Computed values

[DFT-r2SCAN] amorphous InGaZnO4 quenched at 3 K/ps, Ga atom (bonded to 4 O; 2.94 Å from the defect) at an O vacancy holding two H (charge +2; as one H on metal and a hydroxyl; the missing O was bonded to 1 In, 1 Ga and 1 Zn; nearest metals In at 2.0 Å, Ga at 2.0 Å, Zn at 2.5 Å, Zn at 2.9 Å and Ga at 2.9 Å) (remark: such values missed their lab check; a learned potential made the glass): quadrupole coupling C_Q of ⁷¹Ga = 22.9 MHz, field-gradient asymmetry η = 0.82
[LAK on r²SCAN geometries] amorphous InGaO_x (In/Ga = 1/1), Ga atom (bonded to 4 O; 3.70 Å from the defect) at an O vacancy (charge 0; the missing O was bonded to 3 In and 1 Ga; nearest metals Ga at 1.8 Å, In at 1.8 Å, In at 2.2 Å, In at 2.5 Å and Ga at 3.3 Å) (remark: such values missed their lab check; a learned potential made the glass): quadrupole coupling C_Q of ⁷¹Ga = 19.3 MHz
[LAK on r²SCAN geometries] amorphous InGaO_x (In/Ga = 2/1), Ga atom (bonded to 5 O; to 6 O without the defect; 2.13 Å from the defect) at an O vacancy (charge +2; the missing O was bonded to 1 In and 2 Ga; nearest metals Ga at 2.1 Å, In at 2.4 Å, Ga at 2.6 Å, In at 3.3 Å and In at 3.3 Å) (remark: such values missed their lab check; a learned potential made the glass): quadrupole coupling C_Q of ⁷¹Ga = -17.1 MHz
[HSE06 on r²SCAN geometries] amorphous 1:3:2 indium-gallium-zinc oxide, Ga atom (bonded to 4 O; to 5 O without the defect; 3.67 Å from the defect) at an O vacancy (charge 0; the missing O was bonded to 1 In, 1 Ga and 1 Zn; nearest metals Zn at 1.5 Å, Ga at 1.6 Å, In at 2.5 Å, Ga at 3.1 Å and Ga at 3.1 Å) (remark: such values missed their lab check; a learned potential made the glass): quadrupole coupling C_Q of ⁷¹Ga = -27.2 MHz
[DFT-r2SCAN] amorphous 2:1:1 indium-gallium-zinc oxide, Ga atom (bonded to 5 O; to 4 O without the defect; 2.38 Å from the defect) at interstitial H (charge +1; as a hydroxyl; nearest metals Ga at 2.4 Å, In at 2.7 Å, In at 2.8 Å, Ga at 2.9 Å and Zn at 3.0 Å) (remark: such values missed their lab check; a learned potential made the glass): quadrupole coupling C_Q of ⁷¹Ga = -15.4 MHz, field-gradient asymmetry η = 0.75
[HSE06 on r²SCAN geometries] amorphous GaZnO_x (Ga/Zn = 5/1), Ga atom (bonded to 4 O; 3.71 Å from the defect) at an O vacancy holding one H (charge -1; as H on metal; the missing O was bonded to 3 Ga; nearest metals Ga at 1.3 Å, Ga at 2.0 Å, Ga at 2.4 Å, Ga at 3.0 Å and Ga at 3.5 Å) (remark: such values missed their lab check; a learned potential made the glass; metals trap two of the electrons, and in HSE06 such forms are almost never as stable as charge +1): quadrupole coupling C_Q of ⁷¹Ga = 27.4 MHz
[HSE06 on r²SCAN geometries] amorphous Ga2O3 (a-Ga2O3), Ga atom (bonded to 5 O; to 4 O without the defect; 3.55 Å from the defect) at an O vacancy holding one H (charge -1; as H on metal; the missing O was bonded to 3 Ga; nearest metals Ga at 1.3 Å, Ga at 1.6 Å, Ga at 2.6 Å, Ga at 3.5 Å and Ga at 3.5 Å) (remark: such values missed their lab check; a learned potential made the glass; metals trap two of the electrons, and in HSE06 such forms are almost never as stable as charge +1): quadrupole coupling C_Q of ⁷¹Ga = 32.5 MHz
[r²SCAN with semicore states] amorphous In-Ga-Zn oxide (In:Ga:Zn = 2:3:1), Ga atom (bonded to 4 O at 1.78 to 1.87 Å), defect-free, quenched sample 1 (remark: such values missed their lab check; a learned potential made the glass): quadrupole coupling C_Q of ⁷¹Ga = -20.0 MHz
[LAK on r²SCAN geometries] amorphous In-Ga-Zn oxide (In:Ga:Zn = 5:1:3), Ga atom (bonded to 4 O; 3.20 Å from the defect) at an O vacancy (charge 0; the missing O was bonded to 2 In and 2 Zn; nearest metals Zn at 1.7 Å, Zn at 1.8 Å, In at 2.4 Å, In at 2.7 Å and Zn at 2.7 Å) (remark: such values missed their lab check; a learned potential made the glass): quadrupole coupling C_Q of ⁷¹Ga = 12.5 MHz
[HSE06 on r²SCAN geometries] amorphous In-Ga-Zn oxide (In:Ga:Zn = 1:4:1), Ga atom (bonded to 5 O; 2.78 Å from the defect) at an O vacancy holding two H (charge 0; as two H on metals; the missing O was bonded to 3 Ga; nearest metals Ga at 1.8 Å, Ga at 2.0 Å, Ga at 2.4 Å, Ga at 2.8 Å and Zn at 3.2 Å) (remark: such values missed their lab check; a learned potential made the glass; the sign means little, as η is near 1): quadrupole coupling C_Q of ⁷¹Ga = 9.6 MHz
[LAK on r²SCAN geometries] amorphous 4:2:3 indium-gallium-zinc oxide, Ga atom (bonded to 4 O at 1.85 to 1.92 Å) (the higher in coupling of 2 such), no defects, quench #2 (remark: such values missed their lab check; a learned potential made the glass): quadrupole coupling C_Q of ⁷¹Ga = 15.9 MHz